First-principles data

formula, space group, case, theory, remark, result
chalcopyrite cadmium silicon arsenide, I-42d, "+2% uniaxial strain along [001], other dimensions held", r²SCAN, -, hole effective mass (harmonic mean over directions) 0.152 m0; strain energy 2.404 meV per atom; uniaxial stress σ (positive in tension) 1.748 GPa
KYbBr3, Pm-3m, +0.75% biaxial strain in the (111) plane, r²SCAN+SOC, 4f levels left out, hole effective mass (harmonic mean over directions) 1.408 m0
C18H10Cl2O2Se2, P21/c, -, mTASK, -, hole effective mass (harmonic mean over directions) 2.730 m0
tetragonal tungsten bronze Nb5Li2K3O15, P4/mbm, "+3% biaxial strain in the (110) plane, other dimensions held", r²SCAN, -, hole effective mass (harmonic mean over directions) 2.046 m0; strain energy 28.92 meV per atom; mean biaxial stress (tension positive) 11.27 GPa
LuSc3C3, Cc, -, GGA-PBEsol, doubtful: the gap is so narrow that the bands may be inverted, hole effective mass (harmonic mean over directions) 0.093 m0
Sr2OPo, P4/nmm, -, r²SCAN, -, hole effective mass (harmonic mean over directions) 0.615 m0; Hill shear modulus 21.20 GPa; Hill-averaged Young's modulus 54.84 GPa; elastic constant C11 73.82 GPa; elastic constant C12 58.13 GPa
TeO2, Ima2, -, r²SCAN, -, hole effective mass (harmonic mean over directions) 1.644 m0
Al2CaTe4, I422, +3% biaxial strain in the (110) plane, r²SCAN, -, hole effective mass (harmonic mean over directions) 0.552 m0; strain energy 12.10 meV per atom; mean biaxial stress (tension positive) 1.938 GPa
paraelectric barium aluminate, -, +2.4% uniaxial strain along [0001], GGA-PBEsol, doubtful, hole effective mass (harmonic mean over directions) 1.903 m0
neon, Fm-3m, -, r²SCAN+D3(BJ), doubtful: two programs disagree under rVV10, hole effective mass (harmonic mean over directions) 5.445 m0
C5H3BrN2O2, P1, at 4 GPa, rVV10, doubtful, hole effective mass (harmonic mean over directions) 1.571 m0
GaScYN3, Imm2, -, r²SCAN, -, hole effective mass (harmonic mean over directions) 0.496 m0